Calculated properties

| compound | case | functional | remark | result |
|---|---|---|---|---|
| additional manganese atom in the amorphous SiO$_2$ matrix | net charge 0, mean of the cells | r²SCAN | a learned potential made the glass | Bader charge of Mn (at the transition state of migration) 0.74 e; net spin moment (at the transition state of migration) 5 μB; distance from Mn to its nearest atom (at the transition state of migration) 2.14 Å; strain energy of the glass (at the transition state of migration) 2.66 eV |
| single Mn atom on unsupported 1H-phase MoSe$_2$ monolayer with a Mo vacancy and three of the Se atoms bonded to it also missing, cut from the upper face | adatom arriving from the upper side, at its relaxed position | r2SCAN+rVV10 | - | Bader charge of Mn 0.78 e; Hirshfeld moment of Mn 3.78 μB; net spin moment 5 μB; shortest Mn-Se distance 2.35 Å; shortest Mn-Mo distance 2.82 Å |